1. Hf4NbMoC6 (No. 12): HISS (remark: doubtful: the cell and its end members may not have kept one structure) energy of mixing from Hf2NbC3 and Hf2MoC3 in the P-3m1 structure 5.352 meV/atom